Calculated properties

| compound | symmetry | system | functional | remark | result |
|---|---|---|---|---|---|
| amorphous oxide of Ga and Zn in the atomic ratio 2:1 | - | O atom (bonded to 3 Ga; 2.58 Å from the defect) at an O vacancy holding two H (charge +2; as one H on metal and a hydroxyl; the missing O was bonded to 3 Ga; nearest metals Ga at 1.6 Å, Ga at 2.0 Å, Ga at 2.3 Å, Zn at 3.1 Å and Ga at 3.2 Å) | DFT-r2SCAN | such values missed their lab check; a learned potential made the glass | nuclear quadrupole coupling constant C_Q of ¹⁷O 5.63 MHz; η (EFG) 0.32 |
| MgO | Fm-3m | O interstitial (O_{i}), q = -1, S = 1/2, approximately D_3d symmetry | DD-PBE0 on HSE06 geometries | this charge is never the stable one | N↑ − N↓ summed over all Mg atoms -0.01 electrons; N↑ − N↓ summed over all O atoms 1.01 electrons |
| the aqueous cleavage of the Hf-O bond of Hf(OH)3-OSi(OH)3 (a cluster model of a silicate of Hf) by OH⁻ | - | 3 further explicit waters, etchant at 1 mol/L, hydrolysis | LC-ωPBE-D3(BJ)/SMD//B3LYP-D4 | this method missed its lab check; includes the metal's uptake of water; the metal may hold too few waters; forms with a further bridge, which can be much lower, were left out | G_rel of the reactant complex (RC) at 25 °C, with the infinitely separated reactants set to zero -78.0 kJ/mol; free energy change from the separate reactants to the Hf-O bond-breaking transition state at 25 °C -25.4 kJ/mol; G_rel of the product complex (25 °C, reference: infinitely separated reactants) -61.4 kJ/mol |
| amorphous mixed oxide of indium, gallium and zinc in the atomic proportions 10:1:1 | - | O atom (bonded to 3 In and 1 Zn; 3.59 Å from the defect) at interstitial H (charge +1; as a hydroxyl; nearest metals In at 2.5 Å, In at 2.6 Å, Zn at 2.8 Å, In at 3.1 Å and Ga at 3.3 Å) | HSE06 on r²SCAN geometries | such values missed their lab check; a learned potential made the glass | nuclear quadrupole coupling constant C_Q of ¹⁷O 3.08 MHz |
| gas-phase reaction [ZnCl(OiPr)]2 → 2 ZnCl(OiPr) | - | - | a collision-limit estimate on r²SCAN-D4//PBE0-D3(BJ) | not checked against measurements | upper bound on log10(k∞/s⁻¹) at 200 °C -1.6; upper bound on log10(k∞/s⁻¹) at 300 °C 2.1; upper bound on log10(k∞/s⁻¹) at 400 °C 4.6 |
| Mo(110) with 3.6 F per nm² on its terrace | - | etch step *MoOF + *F → MoOF2(g) (the Mo is an adatom, and takes F from the terrace), 1.12 nm² cell | transition-state theory on rev-vdW-DF2//r²SCAN+rVV10 | not checked against measurements; a higher saddle may lie on the way; a lower path may exist; the products lie above the transition state | log10 k for crossing the barrier at 25 °C (k in s⁻¹) 0.6; log10 k for crossing the barrier at 250 °C (k in s⁻¹) 5.8; log10 k for crossing the barrier at 600 °C (k in s⁻¹) 8.5 |
| aqueous half-reaction [Ru(C2H8N2)(H2O)4]³⁺ + e⁻ ⇌ [Ru(C2H8N2)(H2O)4]²⁺ | - | ligand, in any protonation state: ethylenediamine | LC-ωPBE-D3(BJ)/SMD//B3LYP-D4 with no outer waters and a literature proton hydration energy | the same calculation in ωB97M-V/SMD missed its lab check; the method's mean absolute error on like measurements is 0.44 V | standard-state reduction potential referenced to SHE 0.44 V |
| Si32P4O74 supercell representing PSG with Si/P = 8 | - | reaction P=O + NH3 → P(NH2)-OH of one molecule with one P=O bond, at a representative 1.46 Å P=O bond, attack at the P of the PO₄ unit with bonds of 1.46, 1.55, 1.57 and 1.57 Å, double-bond O linked to 1 P | r²SCAN+rVV10 | the glass is a bond-switching model; other bonds change too | zero-point vibrational energy correction for the pre-reactive complex with respect to the separated molecule and glass 0.15 eV |
| the second transition state in the aqueous cleavage of the Si-N bond of Si(OSiH3)3-NHSiH3 (a cluster model of silicon oxynitride) by acid hydrolysis with H3O⁺ | - | 3 further explicit waters, etchant at 1 mol/L, associative path; at this point: Si-N breaks and H transfer | ωB97M-V/SMD//B3LYP-D4 | - | Wiberg bond order (WBO) of the silicon–nitrogen bond to the leaving group 0.18; IAO atomic charge at the Si centre 1.92 e; leaving N atom charge (IAO) -0.98 e |
| amorphous SiO2 of low density | - | one H2 molecule, at one cell's lowest site, centred 3.11 Å from the nearest atom of the undisturbed glass, closest contact H to O 2.87 Å | rev-vdW-DF2 on r²SCAN+rVV10 geometries | not checked against measurements; the glass is a bond-switching model | E_sol (vs. free gas, < 0 if bound) -0.13 eV |
| Ru(0001)-(2×2) with 0.25 ML of O in hcp sites | - | I atom (bonded to Ti, and to 3 Ru of the surface; one of 2 alike) of intact adsorbed TiI4, coverage 0.99 × 10¹⁴ cm⁻² | PBEsol ΔSCF on r²SCAN+rVV10 geometries | its lab check passed, but had no case like this; partly dissociated, with a bond stretched by over 18%; at best metastable, as a reacted form is lower; a bond of the surface opens | I 3d5/2 core-level binding energy relative to E_F (calibrated against one experimental peak) 620.01 eV |
| intermediate formed when RhCl3 undergoes gas-phase ligand exchange with BH3 to yield RhHCl2 and BH2Cl | - | total spin 0, having both the existing and the new bonds | ωB97X-D3(BJ) | a ground state's spin is unsure | ΔS(298 K, 1 bar) relative to separated reactants -155.9 J/(mol K) |
| Si(CH3)3(OSiH3) + NH2OH → Si(CH3)3(ONH2) + SiH3(OH) (in water) | - | in pure water, 1 M undissociated molecules, continuum solvation only | ωB97M-V/C-PCM//B3LYP-D4 | checked against only a few measurements | free energy of reaction ΔG_r (T = 25 °C) 21.3 kJ/mol |
| near-interface oxygen vacancy in a-ZrO2/a-Al2O3 | - | site with 2 Al and 1 Zr neighbors in amorphous Al2O3, 0.5 Å away from interface 2 | HISS | one site in one model; the same calculation in HSE06 missed its lab check | +1/0 trap level above the valence band edge of amorphous ZrO2 3.69 eV |
| amorphous mixed oxide of indium, gallium and zinc in the atomic proportions 5:1:6 | - | Ga atom (bonded to 5 O; 4.00 Å from the defect) at an O vacancy holding two H (charge +2; as one H on metal and a hydroxyl; the missing O was bonded to 1 In and 3 Zn; nearest metals Zn at 1.8 Å, In at 2.0 Å, Zn at 2.4 Å, Zn at 2.4 Å and In at 3.6 Å) | HSE06 on r²SCAN geometries | such values missed their lab check; a learned potential made the glass; includes a lasting rearrangement of the glass | ⁷¹Ga C_Q -17.8 MHz |
| 4H-SiC | - | W interstitial (W_{i}) | DFT-HSE06 | a lower state may be missing; this method missed its lab check | lowest stable charge state q 0.00 e |